LaTeF in P-6m2 / DFT (r2SCAN) / heat of formation -3.07 eV per atom
lanthanum hafnium oxide pyrochlore / r2SCAN+rVV10 / heat of formation -3.90 eV per atom
ZrGeAs in #129 / r2SCAN+rVV10 / heat of formation -0.85 eV per atom
La3InBr3 in #221 / r2SCAN+rVV10 / heat of formation -1.54 eV per atom
Co2TaIn in #225 / DFT (r2SCAN) / heat of formation -0.14 eV per atom
LaIrZnSnSi in #129 / DFT (r2SCAN) / heat of formation -0.79 eV per atom
K5Na(IO3)6 in #1 / DFT (r2SCAN) / heat of formation -1.01 eV per atom
LaNi2As2 in P4/nmm / DFT (PBE) / heat of formation -0.87 eV per atom
BaPd in #63 / r2SCAN+rVV10 / heat of formation -0.56 eV per atom
β-Mg2P2O7 in C2/m / DFT (r2SCAN) / heat of formation -2.77 eV per atom
Cd3Br2 in #164 / r2SCAN+rVV10 / heat of formation -0.42 eV per atom
Sr5La7Cu12O36 in #111 / DFT (r2SCAN) / heat of formation -1.98 eV per atom
CaSn2Cl6 in #166 / r2SCAN+rVV10 / heat of formation -1.67 eV per atom
K3Na3La4O9 in #160 / DFT (LDA) / heat of formation -2.63 eV per atom
Y3CuAg2In3 in #189 / DFT (PBEsol) / heat of formation -0.50 eV per atom
MgIBr in #164 / r2SCAN+rVV10 / heat of formation -1.44 eV per atom
Ba2CoNbO6 in #139 / DFT (r2SCAN) / heat of formation -2.70 eV per atom
TiIrGe in #62 / DFT (r2SCAN) / heat of formation -0.78 eV per atom
Sr3Sc2O6 in R-3c / DFT (r2SCAN) / heat of formation -3.38 eV per atom
AcGaGe in #74 / DFT (PBEsol) / heat of formation -0.71 eV per atom
1T-molybdenum disulphide / r2SCAN+D4 / heat of formation -0.70 eV per atom [experimental value: MoS2 (molybdenite, C7, P63/mmc): formation enthalpy -276.1 kJ/mol (298.15 K)]
KTlCuCl3 in #63 / rev-vdW-DF2 / heat of formation -1.26 eV per atom
RhSn in #62 / DFT (r2SCAN) / heat of formation -0.49 eV per atom
Rb2O (rubidium monoxide) in #164 / rev-vdW-DF2 / heat of formation -1.03 eV per atom [experimental value: Rb2O (Fm-3m): formation enthalpy -78.9 kcal/mol (marked doubtful in source)]